First-principles data

HSE06+D3(BJ) run on As₄Se₂S₃ (No. 15) finished: calculated lowest direct bandgap = 1.589 eV, median optical transition energy = 4.740 eV
DFT (LDA) run on Nb₂CrB₆ (No. 191) finished: calculated band-gap energy = 0.00 eV